Computed values

crystal; space group; case; method; remark; result
antifluorite K2Te; -; (111) surface plane, thickness t = 4.8 Å; r²SCAN; -; EA 1.07 eV
C40 WSi2; -; neutral point defect V_Si, 27 atoms/cell; GGA-PBEsol; -; "mean radial shift ⟨Δr⟩ of the defect's first neighbours (negative if inward) -0.043 Å; displacement d_max of the most displaced host atom 0.192 Å"
ordered ZrS0.5Se1.5; Cm; two-dimensional structure, 2-layer stack; r2SCAN+D3(BJ); -; CBM effective mass 0.45 mₑ
SnPtS4; P2/m; two-dimensional structure, 1 monolayer; PBE+D3(BJ); -; ΔHf -0.41 eV/atom
1T-TiSe2; P-3m1; sheet, 3 layers; PBE+D3(BJ); -; cleaving energy 0.61 J/m²
Ge3N4; I-43d; -; B3LYP; -; theoretical energy band gap 3.70 eV
WCoSi; Pnma; (100) surface plane, thickness t = 6.0 Å; PW91; doubtful: it includes the strain energy of another functional's geometry; surface energy 2.98 J/m²
rhombohedral CrCl3; -; neutral point defect V_Cr, 32 atoms/cell; LDA; doubtful; "total magnetization of the cell 0.374 Bohr magnetons; largest atomic spin magnetic moment 2.731 Bohr magnetons"
ZrTiCSe; R3m; -; GGA-PBEsol; -; DOS near EF (about ±0.4 eV) 0.378 states/eV per atom
ordered InP0.5As0.5; Pm; -; PBE0; -; theoretical energy band gap 1.49 eV
HfTiVN3; P3m1; neutral point defect v_V, 24 atoms/cell; r²SCAN; -; DOS near EF (about ±0.4 eV) 0.410 states/eV per atom
TiPtSe2Te2; P-3m1; point defect Rh_Pt, on 1 of 4 sublattice sites; r2SCAN+D3(BJ); -; "DOS near EF (about ±0.4 eV) 0.515 states/eV per atom; spin polarization ratio near the Fermi energy 21.24 %; total magnetization of the cell 0.662 Bohr magnetons; largest atomic spin magnetic moment 0.205 Bohr magnetons"
ScInSi2O7; C2; point defect Sn_In, on 1 of 4 sublattice sites; GGA-PBEsol; -; ΔE_sub 1.38 eV
BiSbSe3; C2/m; sheet, 1 layer; PBE+D3(BJ); -; EA 4.81 eV
InGaSe2; Cm; -; LDA; -; theoretical energy band gap 0.18 eV
Hf3ZrS4Se4; Pm; -; HSE; -; theoretical direct gap Eg,dir 1.314 eV